Br/Si(100)-(2×1) with Br-Si-Si-Br dimers, etch step (*Si)2(*SiBr)SiBr + H2O(g) + H2O(g) → (*Si)2(*SiBr)Si(OH) + HBr(g) + H2O(g) (H2O replacing Br, with a second H2O as the proton's relay), supercell cross-section 1.18 nm²
functional: HSE06-D3(BJ)//r2SCAN+rVV10 with a ωB97M-V cluster correction
remark: r2SCAN+rVV10 missed its lab check on barriers
intrinsic activation barrier (referenced to the adsorbed reactants): 0.72 eV
E_TS (relative to separated reactants): 0.19 eV
reverse activation energy relative to the adsorbed products: 0.60 eV
overall reaction barrier, taken as the greatest climb from any state to a later one on the energy profile including desorption: 0.76 eV